r2SCAN run on a-InGaZnO₄, O atom (of a hydroxyl; neighbours Ga at 1.87 Å (which has 4 O), Zn at 2.09 Å (4 O), Zn at 2.09 Å (4 O); H at 1.000 Å; 1.0 Å from the defect) at interstitial H (charge +1; as a hydroxyl; nearest metals Ga at 2.5 Å, Zn at 2.5 Å, Zn at 2.5 Å, Zn at 2.6 Å and Ga at 3.0 Å) (remark: not checked against measurements; a learned potential made the glass; without the cell's charged background, about 0.2 eV higher per unit of positive charge; with the core hole its sign may differ) finished: initial-state O 1s core-level binding energy shift relative to the O average in the defect-free film = 1.45 eV, O 1s binding energy shift in the initial-state approximation, relative to the same atom without the defect = 1.95 eV